CdMg2Te6Zn3 (space group P3m1), biaxial ε∥ = +2.4%, (0001) plane by DFT-LDA => E_strain 8.779 meV/atom, average of the two in-plane principal stresses (tension taken as positive) 1.877 GPa
Al5AsGaP5 (space group Cm), biaxial ε∥ = -2%, (001) plane by PET-OMAD-S (machine-learned potential) => E_strain 8.496 meV/atom, average of the two in-plane principal stresses (tension taken as positive) -3.320 GPa